DFT results

| crystal | system | functional | remark | result |
|---|---|---|---|---|
| Ga-Zn-O in the amorphous phase (Ga:Zn at. ratio 1:2) | O atom (bonded to 2 Ga and 1 Zn; 3.51 Å from the defect) at an O vacancy (charge 0; the missing O was bonded to 3 Ga and 1 Zn; nearest metals Ga at 1.6 Å, Ga at 1.7 Å, Ga at 2.1 Å, Zn at 2.4 Å and Ga at 3.1 Å) | LAK on r2SCAN geometries | such values missed their lab check; a learned potential made the glass | ¹⁷O QCC (C_Q) 5.19 MHz |
| reaction Mo((CH3)3CN)2(N(CH3)2)2(g) + 2 SiH4(g) → MoSi2(s) + 2 CH3C(CH2)CH3(g) + 4 HCN(g) + 9 H2(g) | - | ωB97M-V with measured sublimation enthalpies and rev-vdW-DF2's formation energy of the solid | this method missed its lab check | 298 K reaction enthalpy 4.06 eV |